Simulation summary

Task: estimate the transition-state theory on optB88-vdW//r2SCAN+rVV10 result for the reaction C5H13O3Si* + H2 → C5H14O3Si + H* at a full inhibitor layer of trimethoxy(propyl)silane (bound by Si(nPr)(OMe)3 + H* → SiC5H13O2* + CH4O; 1.8 per nm²) on TiN(111) + 1 ML O (next-layer N sites) + 1/3 ML H (on O) (lateral cell area 1.62 nm², under 10 Pa of gas) (remark: r2SCAN+rVV10 missed its lab check on layers' densities and losses).
Answer: Arrhenius Ea of the reaction from the adsorbed state at 250 °C 2.59 eV, decadic logarithm of the rate coefficient in s⁻¹ for reaction out of the adsorbed state at 250 °C -14.4, log10 of the rate constant of the reverse reaction in s⁻¹ at 250 °C 1.7, Arrhenius desorption energy E_des of the gaseous product, T = 250 °C 1.37 eV, log10[k_des(product) (s⁻¹)] at 250 °C 6.4 and log10 of the fraction of impinging molecules that react at 250 °C -26.8

Task: estimate the transition-state theory on optB88-vdW//r2SCAN+rVV10 result for the reaction O-H* + Mo(NMe2)4 → O-Mo(NMe2)3* + HNMe2 (Mo(NMe2)4 = tetrakis(dimethylamido)molybdenum) at a full inhibitor layer of bis(dimethylamino)dimethylsilane (bound by SiMe2(NMe2)2 + H* → SiC4H12N* + C2H7N; 2.1 per nm²), less one molecule per cell, on a-SiO2 with a surface OH coverage of 4.1 per nm² (lateral cell area 1.45 nm², under 10 Pa of gas) (remark: not checked against measurements; one patch of a glass that a learned potential made; the reference layer relaxed to a lower form; the slab has a lower form; with estimated vibrations).
Answer: Arrhenius Ea of the reaction from the adsorbed state at 250 °C 0.41 eV, decadic logarithm of the rate coefficient in s⁻¹ for reaction out of the adsorbed state at 250 °C 7.1, log10 of the rate constant of the reverse reaction in s⁻¹ at 250 °C 7.7 and log10 of the fraction of impinging molecules that react at 250 °C -2.9

Q: What does r2SCAN+rVV10 give for the reaction O-H* + ZnEt2 → O-ZnEt* + C2H6 (ZnEt2 = diethylzinc) at a full inhibitor layer of aniline (bound by aniline + OH* → C6H6N* + H2O; 4.2 per nm²), less one molecule per cell, on amorphous HfO2 with 6.7 OH per nm² (1.19 nm² cell) (remark: one patch of a glass that a learned potential made)?
A: The H–C distance between the reacting atoms in the transition state is 1.46 Å, the shorter reacting Zn-O distance at the transition state is 2.09 Å, the reacting Zn-O distance at the transition state (longer of two) is 2.89 Å, the O–H distance between the reacting atoms in the transition state is 1.20 Å and the Zn–C distance between the reacting atoms in the transition state is 2.13 Å.

Q: What does optB88-vdW//r2SCAN+rVV10 give for the reaction [C2H4S2]H* + HfCl4 → [C2H4S2]HfCl3* + HCl at a full inhibitor layer of 1,2-ethanedithiol (bound by ethanedithiol → C2H5S2* + ½ H2; 6.1 per nm²) on clean copper (111) surface (1.48 nm² periodic slab model) (remark: not checked against measurements)?
A: The reaction energy to the adsorbed products, relative to the separated reactants is -0.18 eV.

Q: What does r2SCAN+rVV10 give for H2 adsorbed on a full inhibitor layer of butanoic acid (bound by nPrCOOH → C4H7O* + O* + ½ H2; 3.9 per nm²) on clean molybdenum (110) surface (1.54 nm² periodic slab model)?
A: The change in surface dipole moment per simulation cell upon adsorption (positive when its positive end faces outward) is 0.01 e Å, the Δφ on adsorption is -0.01 eV, the adsorption-energy ZPE correction is 0.15 eV and the ΔS_ads (harmonic, 250 °C, 1 bar) is -127 J/(mol K).

Task: estimate the transition-state theory on r2SCAN+rVV10 result for the reaction Hf(MeCp)2Me2 → HfC7H10* + C6H7* + CH3* (in which further bonds part too; Hf(MeCp)2Me2 = dimethylbis(methylcyclopentadienyl)hafnium) on clean ruthenium (0001) surface (lateral cell area 1.57 nm², under 10 Pa of gas) (remark: this method missed its lab check on sticking probabilities; a higher saddle may lie on the way; a lower path may exist; other bonds change too; the adsorbed molecule has a nearly broken bond; the saddle may be that of another motion).
Answer: Arrhenius Ea of the reaction from the adsorbed state at 250 °C 0.11 eV, log10 of the forward prefactor in s⁻¹ at 250 °C, with the adsorbed state as the initial state 13.1 and decadic logarithm of the rate coefficient in s⁻¹ for reaction out of the adsorbed state at 250 °C 12.0

Task: estimate the transition-state theory on r2SCAN+rVV10 result for the reaction Al(iBu)3 → C12H26Al* + H* (by C-H scission; Al(iBu)3 = triisobutylaluminium) at a full inhibitor layer of (dimethylamino)trimethylsilane (bound by SiMe3(NMe2) → SiC5H14N* + ½ H2; 2.0 per nm²) on clean tungsten (110) surface (lateral cell area 1.48 nm², under 10 Pa of gas) (remark: not checked against measurements; the inhibitors move aside, over an unknown barrier; with estimated vibrations).
Answer: Arrhenius Ea of the reaction from the adsorbed state at 250 °C 1.38 eV, log10 of the forward prefactor in s⁻¹ at 250 °C, with the adsorbed state as the initial state 11.8, decadic logarithm of the rate coefficient in s⁻¹ for reaction out of the adsorbed state at 250 °C -1.6, log10 of the rate constant of the reverse reaction in s⁻¹ at 250 °C 2.2 and log10 of the fraction of impinging molecules that react at 250 °C -14.0